Simulation summary

compound & space group & system & functional & result \\
\hline
CoPtAgAl & P4mm, #99 & - & SevenNet-l3i5 (machine-learned potential) & E$_f$ -0.1 eV atom⁻¹ \\
CaF2 & Fm-3m & +1% biaxial strain in the (001) plane, other dimensions held & PBE & hole conductivity effective mass (directional harmonic mean) 2.059 m_e; E$_{strained}$ − E$_{unstrained}$ 1.298 meV per atom; average in-plane stress (σ$_{xx}$ + σ$_{yy}$)/2 (tensile > 0) 1.856 GPa \\